Computed values

According to r2SCAN ΔSCF on r2SCAN+rVV10 geometries, an N atom (bonded to C and W) of intact adsorbed W(NtBu)2(NMe2)2 on clean C54-TiSi2(001) slab (surface coverage 0.64 nm⁻²) (remark: not checked against measurements; the thin slab distorts; the surface is metastable, as it has a lower form; partly dissociated, with a bond stretched by over 18%; a bond of the surface opens) has a core-level N 1s binding-energy shift (relative to N bonded to C and W in gaseous W(NtBu)2(NMe2)2, after adding the adsorbate-free surface's work function) of -1.75 eV, an initial-state part of the N 1s shift (relative to N bonded to C and W in gaseous W(NtBu)2(NMe2)2, after adding the adsorbate-free surface's work function) of 0.44 eV and a final-state (screening) part of the N 1s shift (relative to N bonded to C and W in gaseous W(NtBu)2(NMe2)2, after adding the adsorbate-free surface's work function) of -2.19 eV. According to r2SCAN with semicore states, an In atom (bonded to 6 O at 2.04 to 2.42 Å) in amorphous In-Zn oxide (In:Zn = 5:1) (defect-free, quenched sample 6) (remark: such values missed their lab check, which had only other elements; a learned potential made the glass) has a quadrupole coupling C_Q of ¹¹⁵In of -312 MHz. According to DFT-r2SCAN, a defect pair of S-site C and a S monovacancy in 2H-tungsten disulphide (P6_3/mmc) (2H polytype, at the measured lattice, charge -1, Cs but nearly C3v symmetry, local vibrational mode: the highest of 3) has a harmonic wavenumber of 776 cm-1 and a harmonic wavenumber (¹³C in place of ¹²C at the defect's C) of 747 cm-1. At the DFT-r2SCAN level, Cl solute atom in the [001]-tilt Σ5 (210) symmetric grain boundary of bcc W (minimum-energy interstitial configuration, one solute per 0.90 nm²) (remark: this method missed its lab check) shows a segregation energy from a substitutional site in bulk W (negative if bound) of -2.64 eV. According to B2GP-PLYP-D3(BJ)//ωB97X-D3(BJ), the gas-phase dissociative ionization e⁻ + Co(acac)(C2H4) → Co(acac)⁺ + C2H4 + 2 e⁻ (acac: acetylacetonato) (remark: not checked against measurements; spin-contaminated) has a thermochemical threshold energy at 0 K of 7.92 eV. At the rev-vdW-DF2 level, SiH3CH3 adsorbed on Si-terminated tetragonal WSi2(112) precovered with 4.8 CH3 per nm² (periodic surface cell of 1.24 square nanometres) (remark: this method missed its lab check on clean surfaces) shows an adsorption energy (negative if bound) of -0.22 eV and a change in adsorption energy from the clean surface (positive if weaker) of 0.09 eV. At the r2SCAN+rVV10 level, the etch step (*F)(*O)3ZnF → the surface without it + ZnF2(g) (ZnF2 leaving; once the site has reacted with 2 HF) on bare wurtzite ZnO(10-10) (1.34 nm² cell) shows a zero-point correction to the reaction energy (to the separated products) of -0.04 eV. According to PBE0-D3(BJ)/SMD//B3LYP-D4, water-induced Si–Si bond scission in the Si(SiH3)F2-SiH3 cluster model of silicon in aqueous solution (microsolvated by 4 additional waters, in pure water, associative channel, not the lowest located) (remark: this method missed its lab check) has a Gibbs energy barrier at 25 °C (largest rise from the reactants or any minimum reached first) of 79.9 kJ/mol. According to r2SCAN ΔSCF on r2SCAN+rVV10 geometries, a Br atom (bonded to Ga; accepting an H bond from O; one of 3 alike) of intact adsorbed GaBr3 on α-cristobalite SiO2(101) with 4.9 Q³ silanols/nm² (surface coverage 0.61 nm⁻²) (remark: not checked against measurements) has a core-level Br 3d5/2 binding-energy shift (relative to Br bonded to Ga in gaseous GaBr3) of -1.16 eV, an initial-state part of the Br 3d5/2 shift (relative to Br bonded to Ga in gaseous GaBr3) of -0.56 eV and a final-state (screening) part of the Br 3d5/2 shift (relative to Br bonded to Ga in gaseous GaBr3) of -0.60 eV. At the harmonic transition-state theory on optB88-vdW//rev-vdW-DF2 level, the reaction CH3CCHCCH2* → CH3CCHCCH* + H* on Sc/Si-terminated ScSi(010) (axes c < a < b) (remark: the same calculation in rev-vdW-DF2 missed its lab check on barriers) shows a log10 of the forward rate constant in s⁻¹ (200 °C) of 5.4, a log10 of the forward rate constant in s⁻¹ (300 °C) of 6.9, a log10 of the forward rate constant in s⁻¹ (400 °C) of 7.9 and a log10 of the backward rate constant in s⁻¹ (300 °C, per site at unit coverages) of 5.8. At the r2SCAN+rVV10 level, one Hf atom on free-standing monolayer 1H-MoS2 with Re in place of one Mo (at the transition state for passing through) shows a distance from the sheet's mid-plane of 0.81 Å, a Bader charge of Hf of 1.84 e, a Hirshfeld moment of Hf of 0.05 μB, a net spin moment of 1 μB, a shortest Hf-S distance of 2.32 Å and a shortest Hf-Re distance of 2.54 Å. According to r2SCAN with HSE06 band edges, interstitial Ta in ScAl7N8 (Cm) (an ordered alloy) (remark: a lower state may be missing; a further charge may be stable) has a highest stable charge of 5 e.